First-principles data

| Compound | Space group | System | Theory | Volume per atom [Å^3/atom] |
|---|---|---|---|---|
| InAlN2 | P3m1 | +1% uniaxial strain along [0001] | PET-MAD-S 1.6 (machine-learned potential) | 12.9 |